Calculations on Hf(NH3)F* → Hf(NH3)* + F* on Hf/N-terminated HfN(100) with rev-vdW-DF2 yield a length of the breaking Hf-F bond in the transition state of 3.45 Å, an abs(ν_imag) at the TS, rigid slab of 60 cm-1, a q_ads(TS), net Bader charge of -0.30 e and a zero-point energy correction to the forward activation energy of 0.01 eV.